Computed values

Sr2MgIr4Sb3 (#115) | r2SCAN | wavelength (dip in reflectance) 620 nm | reflectance (dip in reflectance) 49 %
Ru2GaAl (#225) | r2SCAN | wavelength (dip in reflectance) 570 nm | reflectance (dip in reflectance) 22 %
YZnGa (#71) | r2SCAN | wavelength (dip in reflectance) 520 nm | reflectance (dip in reflectance) 39 %
Mg3RuAg2In3 (#189) | r2SCAN | wavelength (dip in reflectance) 620 nm | reflectance (dip in reflectance) 56 %
Ta2NbSb (#131) | r2SCAN | wavelength (dip in reflectance) 580 nm | reflectance (dip in reflectance) 53 %
MgCu5Ga2 (#123) | r2SCAN | wavelength (dip in reflectance) 600 nm | reflectance (dip in reflectance) 33 %
Sr2Mg3ZnGe4 (P-4m2) | r2SCAN | wavelength (dip in reflectance) 680 nm | reflectance (dip in reflectance) 37 %
SrLa4Pt4 (#87) | r2SCAN | wavelength (dip in reflectance) 460 nm | reflectance (dip in reflectance) 20 %